First-principles data

## amorphous ternary oxide containing gallium and zinc in a mole ratio of 5 to 1, Ga atom (neighbours O at 1.82, 1.90, 1.91 and 1.92 Å; nearest metal Ga at 3.04 Å; 1.59 Å from the defect) at an O vacancy (charge +1; the missing O was bonded to 3 Ga; nearest metals Ga at 1.6 Å, Ga at 2.0 Å, Ga at 2.1 Å, Zn at 3.1 Å and Ga at 3.1 Å)
LAK on r²SCAN geometries results
remark: not checked against measurements; a learned potential made the glass; the isotropic part lacks core polarization; this form is never the stable one in HSE06
isotropic hyperfine coupling a_iso of gallium-69: 99.0 MHz
gallium-69 principal hyperfine value of least magnitude: 87.0 MHz
⁶⁹Ga hyperfine principal value (intermediate in magnitude): 89.0 MHz
⁶⁹Ga hyperfine tensor eigenvalue of greatest magnitude: 120 MHz

## wurtzite-structure GaN containing 4.17 at.% zinc and 4.17 at.% titanium relative to total cations, σ = 0, single SQS configuration, Ga₄₄Zn₂Ti₂N₄₈
r²SCAN+rVV10 results
remark: not checked against measurements
thickness-extensional coupling factor squared, k_t²: 1.7 %